{"formula": "GeSb2Se2Te2", "sg": "R-3m", "xc": "TPSS", "remark": "doubtful: it includes the strain energy of another functional's geometry", "formation energy [eV/atom]": 0.0}
{"formula": "Cs2H6MnNa", "sg": "P-3m1", "case": "(0001)-plane biaxial strain: -1.5%", "xc": "B1WC", "remark": "doubtful", "computed bandgap [eV]": 2.3}
{"formula": "Cu2Ga2La", "sg": "P4/nmm", "xc": "DFT-HSE06", "volume [Å^3/atom]": 19}
{"formula": "cubic Cl3MnTl", "xc": "DD-RSH-CAM", "maximum local spin moment [μB]": 4.642, "experiment": "Cl3MnTl (phase not stated): ordered moment 4.7 μB (for Mn, 77 K)"}
{"formula": "HgLa2NiO6", "sg": "R-3", "xc": "DFT-PBEsol", "remark": "doubtful", "direction-averaged hole mass mh (harmonic mean) [m0]": 2.112}
{"formula": "Pd3Au2AgIn2", "sg": "R3m", "xc": "SevenNet-0 (machine-learned potential)", "remark": "without LO-TO splitting", "highest Γ-point phonon frequency [cm⁻¹]": 132}
{"formula": "C5H5BO4", "sg": "P21/c", "case": "(001)-plane biaxial strain: +1.2%", "xc": "r2SCAN+D3(BJ)", "longest B bond length in the first coordination shell [Å]": 1.363}
{"formula": "Ce2S2Te", "sg": "P-3m1", "xc": "DFT-PBEsol", "theoretical density [g/cm³]": 5.775, "average distance from each atom to its closest neighbor [Å]": 2.850, "lattice parameter along the a axis [Å]": 4.568, "cell length c [Å]": 7.510, "average distance from the Ce site to its 4 nearest neighbors [Å]": 2.754}
{"formula": "C2F6Hg2O6S2", "sg": "P-1", "case": "under 1.5 GPa pressure", "xc": "rVV10", "computed minimum direct energy gap [eV]": 3.201}
{"formula": "CrRu3", "sg": "Pm-3m", "case": "in the unit cell of CrCo3", "xc": "MS-PBEl", "DOS near EF (about ±0.2 eV) [states/eV per atom]": 0.752, "Fermi-surface average of vF [10⁵ m/s]": 5.909, "maximum local spin moment [μB]": 0.001}
{"formula": "C6H8O4", "sg": "P-1", "xc": "rVV10", "remark": "doubtful", "me* [m0]": 3.38}
{"formula": "ordered LaAs0.5Sb0.5", "sg": "Imma", "xc": "DFT-PBEsol", "volume [Å^3/atom]": 31}